compound; space group; system; theory; remark; result; experiment
MoSrF6; P312; neutral F self-interstitial (F(i)), 24-atom supercell; DFT-r2SCAN; -; largest on-site spin moment 1.149 Bohr magnetons; -
cubic perovskite NbBaO3; Pm-3m; Mo substitutional on Nb (Mo(Nb)), 1 out of 8; mBEEF; -; "DOS near EF (about ±0.4 eV) 0.209 states/eV per atom; largest on-site spin moment 1.926 Bohr magnetons"; -
SrHfO3; Cmcm; -; DD-r2SCANH; -; "calculated largest energy gap near the Fermi level 6.697 eV; calculated occupied-unoccupied gap 6.697 eV"; SrHfO3 (cubic perovskite, Pm-3m): band gap = 6.1 eV
Co8Mn; I4/mmm; -; DFT-PBEsol; without LO-TO splitting; ω_max(Γ) 277 cm-1; -